crystal, space group, theory, result
Hf1 Ni4 Rh1, F-43m, r2SCAN, plasma energy 3.16 eV; root-mean-square Fermi velocity 2.35 ×10⁵ m/s; ρλ 12.8 ×10⁻¹⁶ Ω m²; current spin polarization -1 %
Eu2 In1 O7 Sb1, Imma, r2SCAN, "hole effective mass along b 1.4 mₑ; mh* along c 8.8 mₑ; m*h,a 14 mₑ"
C12H16N2O, P-1, r2SCAN+rVV10, splitting of the top two valence bands 0.09 eV
Ga4 Ir2 Rh1 Sr1, R-3m, r2SCAN, Re εr at 633 nm wavelength 2.0; ε2 at 633 nm 21
Al4 Mn1, Cm, r2SCAN, plasma energy 1.57 eV; root-mean-square Fermi velocity 2.36 ×10⁵ m/s; ρλ 50.6 ×10⁻¹⁶ Ω m²; minimum plasma energy ħω_p 1.40 eV; maximum plasma frequency 1.85 eV; product of resistivity and electron mean free path along the most favourable axis 37.2 ×10⁻¹⁶ Ω m²
olivine-type BeAl2O4, -, r2SCAN, elastic stiffness C11 445 GPa; elastic stiffness C12 126 GPa; elastic stiffness C13 109 GPa; elastic stiffness C22 472 GPa; elastic stiffness C23 103 GPa; elastic stiffness C33 532 GPa
C12H26Cl2N6O12Pd, P-1, r2SCAN + spin-orbit coupling, valence-band spin splitting 0.00 meV; VB spin-splitting coefficient α 0.00 eV Å; conduction band spin-splitting energy 0.00 meV; conduction-band spin-splitting constant α 0.00 eV Å
Ni8 V1, I4/mmm, r2SCAN, magnetization M 0.32 μB/atom
Mg17Al11Sn, Cm, r2SCAN, ρλ along the worst axis 22.1 ×10⁻¹⁶ Ω m²
Ca1 Cl6 Cs2 Ge1, Fm-3m, HSE06, calculated band gap 4.71 eV
ordered SrMg0.5Zn1.5, Imm2, r2SCAN, ε2 at 0.5 eV excluding the intraband (Drude) term 80; ε2 at 0.75 eV excluding the intraband (Drude) term 42; ε2 at 1 eV excluding the intraband (Drude) term 25; ε2 at 1.25 eV excluding the intraband (Drude) term 16; ε2 at 1.5 eV excluding the intraband (Drude) term 9.1; ε2 at 2 eV excluding the intraband (Drude) term 7.1
Cu1 Li4 O6 Ta1, C2, r2SCAN, VB1–VB2 splitting in the spin channel of the VBM 0.00 eV
Ti2RhCu, I4/mmm, r2SCAN, main component Vzz of the EFG tensor at Ti -1.45 ×10²¹ V/m²; asymmetry parameter η of the Ti EFG tensor 0.91; absolute value of the nuclear quadrupole coupling constant of titanium 8.65 MHz; frequency of the uppermost Ti NQR line 1.69 MHz; main component Vzz of the EFG tensor at Rh 3.70 ×10²¹ V/m²; asymmetry parameter η of the Rh EFG tensor 0.00
Ir4 Nb3 Ti1, P4/mmm, r2SCAN, dNN(Ti–Ir) 2.63 Å; dNN(Nb–Ir) 2.80 Å
UCl3·6H2O, P2/c, r2SCAN+rVV10, Pugh's ductility index (B/G) 2.74; longitudinal acoustic velocity 3.55 km/s; sound velocity vT (shear mode) 1.76 km/s; vm 1.98 km/s; TD 261 K; minimum lattice thermal conductivity 0.78 W/m-K
TiFePd4, Cmmm, r2SCAN, elastic stiffness C11 224 GPa; elastic stiffness C12 141 GPa; elastic stiffness C13 153 GPa; elastic stiffness C22 245 GPa; elastic stiffness C23 136 GPa; elastic stiffness C33 221 GPa
Rb2Mg3GeP4, C222, r2SCAN+rVV10, dNN(Ge–P) 2.40 Å; dNN(Mg–P) 2.53 Å; dNN(Rb–P) 3.56 Å
In1 Mg5, Amm2, r2SCAN, ΔHf -0.05 eV per atom
Ag1 O6 Sb1 W1, P-31c, r2SCAN, dNN(W–O) 1.93 Å; dNN(Sb–O) 1.99 Å; dNN(Ag–O) 2.49 Å
Ba1 Cl9 Cs3 Pb2, P-3m1, r2SCAN+rVV10, dNN(Pb–Cl) 2.80 Å; dNN(Ba–Cl) 2.98 Å; dNN(Cs–Cl) 3.64 Å
B4 Mo2 Nb1 Ta1, Amm2, r2SCAN, main component Vzz of the EFG tensor at Ta 2.81 ×10²¹ V/m²; asymmetry parameter η of the Ta EFG tensor 0.93; absolute value of the nuclear quadrupole coupling constant of tantalum 215 MHz; frequency of the uppermost Ta NQR line 41.8 MHz; main component Vzz of the EFG tensor at Nb 0.81 ×10²¹ V/m²; asymmetry parameter η of the Nb EFG tensor 0.04
N3 Ti4 Zn1, P63/mmc, r2SCAN, bulk modulus B 201 GPa
Ca1 Ga4, I4/mmm, r2SCAN, CIELAB lightness 82; CIELAB a* 0.00; b* -2; chroma in the CIE L*a*b* colour space 2
Na1 O7 Ra1 Sc1 Si2, P21/m, r2SCAN, effective mass of electrons at an angle of 8° to the normal of the ab plane 0.46 mₑ; electron effective mass along the b axis 0.52 mₑ; electron effective mass at 8° from the a axis 0.53 mₑ